Calculated properties

SG4 predicts that K3GaH6 (Fm-3m) has an E_f of 0.0 eV/atom. DFT-PBEsol predicts that a (001) film of BaCuSe2 (about 9 Å thick (on the ordered crystal's own axes), with S for the outermost Se) has a vacuum work function of 4.5 eV. hybrid DFT (HSE06) predicts that an As-on-Te substitution (As_Te) (site 1 of 4) in Cd3STe2 (P1) (substitution level 1/8) has a calculated gap between the highest occupied and lowest unoccupied levels of 0.000 eV. DFT (r2SCAN) predicts that a K substitutional on Rb in tetragonal rubidium copper oxide RbCuO (I4/mmm, #139) (1 in 12) has a lattice parameter a of 9.455 Å, a unit-cell parameter c of 5.798 Å, a mean distance between the dopant and its 4 nearest neighbours of 2.777 Å and a relative variation of the volume per atom of -0.859 %. DFT (LDA) predicts that ZrTiCoPd (P4mm) has a density of states within about 0.2 eV of the Fermi energy of 0.874 states/eV per atom and a ⟨v_F⟩ of 2.892 10⁵ m/s. hybrid DFT (HSE06) predicts that a (100) film of NbPt (around 9 angstroms thick, outermost niobium swapped out for vanadium) has a total magnetic moment per atom of 0.6 Bohr magnetons per atom. HISS predicts that Ac2NOCl (P3m1) has a calculated largest eigenvalue gap in the neighborhood of the Fermi level of 3.130 eV and a calculated gap between the highest occupied and lowest unoccupied levels of 3.130 eV. MACE-MPA-0 (machine-learned potential) predicts that In3Al2GaSb6 (P31m) has a mean atomic volume of 33 Å^3/atom. WC gives Ca4PoTe3 (Pm-3m) a directional harmonic mean hole mass ⟨1/m_h*⟩⁻¹ of 0.286 mₑ. DFT-PBEsol gives a (11-20) film of ordered Hg0.5Zn0.5S (ca. 8 Å thick, in the ordered crystal's own setting, outermost S sites occupied by Te) an electron affinity χ of 4.0 eV. DFT-PBEsol gives a (010) film of TiPd (ca. 11 Å thick, in the ordered crystal's own setting, outermost Pd sites occupied by Ni) a vacuum work function of 4.1 eV. hybrid DFT (HSE06) gives a neutral Co vacancy in Sc4RuCo (I422) (24-atom cell) a density of states within about 0.4 eV of the Fermi energy of 0.770 states/eV per atom. DFT (r2SCAN) gives a neutral missing Pd atom (v_Pd) (site 2 of 3) in Lu3Pd4 (R-3) (Lu-rich case, periodic cell with 28 atoms) a formation enthalpy of 0.1 eV. DFT-PBEsol predicts that a Te-on-Zn substitution (Te_Zn) in B4 zinc(II) oxide (12.5% Te substitution) has a unit-cell parameter c of 5.477 Å, a mean distance between the dopant and its 4 nearest neighbours of 2.297 Å and a relative variation of the volume per atom of 6.669 %. hybrid DFT (HSE06) predicts that the CaCuBi(110) surface (F-43m) (7.0 Å thick) has an electron affinity χ of 3.4 eV. DFT (r2SCAN) gives the SrAu2Cu(10-10) surface (R-3m) (3.8 Å thick) a γ_surf of 1.0 J/m^2. hybrid DFT (HSE06) gives a neutral N interstitial in Nb8Pd (I4/mmm) (27-atom cell, Pd-rich) (remark: doubtful: it includes the strain energy of another functional's geometry) a formation enthalpy of -2.3 eV. DFT-PBEsol gives the La4AsTe3(10-10) surface (R-3m) (3.8 Å thick) a vacuum work function of 3.1 eV. r²SCAN+SOC predicts that a neutral missing Ir atom (v_Ir) in ScZrIrAg (F-43m) (32-atom simulation cell) has a density of states within about 0.4 eV of the Fermi energy of 0.728 states/eV per atom. MACE-MPA-0 (machine-learned potential) gives a Co-on-Pt substitution (Co_Pt) in Pt3In8Ga (Pm-3m) (substitution level 1/6) a substitution energy of 1.6 eV. hybrid DFT (HSE06) predicts that a S-on-Se substitution (S_Se) (site 2 of 10) in a sheet of ordered Hf0.6Zr0.2Ti0.2Se2 (substitution level 1/20) has a calculated largest eigenvalue gap in the neighborhood of the Fermi level of 1.014 eV and a calculated gap between the highest occupied and lowest unoccupied levels of 1.014 eV. vdW-DF3-opt1 gives the ordered LaP0.2As0.8(010) surface (Immm) (12.2 Å thick) a vacuum work function of 3.9 eV. DFT (r2SCAN) predicts that Si substituting for Ru in RuB2 (Pmmn) (6.25% Si) has a density of states within about 0.4 eV of the Fermi energy of 0.242 states/eV per atom. hybrid DFT (HSE06) predicts that the GeSi5(010) surface (P21/m) (H-passivated thin film, t = 5.8 Å) has a calculated E_g of 2.1 eV.